Calculated properties

hydroxylated (-111) surface of monoclinic HfO2 (2.3 terminal OH/nm², 2.3 bridging OH/nm², 2.3 H2O/nm²), O atom (in C5HF6O2; bonded to C, and to Hf of the surface) of reacted hexafluoroacetylacetone (enol) (split into C5HF6O2 (on Hf) and H (on O)), coverage 0.76 per nm² by r2SCAN ΔSCF on r2SCAN+rVV10 geometries (remark: its lab check passed, but had no case like this; other products may be lower) -> core-level O 1s binding energy (from the vacuum level of the adsorbate-free surface, calibrated to one measured line) 536.99 eV, core-level O 1s binding-energy shift (relative to the substrate's own line) 2.26 eV, initial-state part of the O 1s shift (relative to the substrate's own line) 1.53 eV, final-state (screening) part of the O 1s shift (relative to the substrate's own line) 0.73 eV